DFT results

crystal  functional  Ea from the adsorbed reactant [eV]
RuF3(a) → RuF2(a) + F(a) on the Ru(0001) facet  RPBE//rev-vdW-DF2  0.34